DFT results

With r²SCAN+rVV10, we obtain for TaSbBrF7 in P1 a density of 4.90 g/cm³, an energy above competing phases of 22 meV/atom and a cohesive energy of 4.71 eV/atom.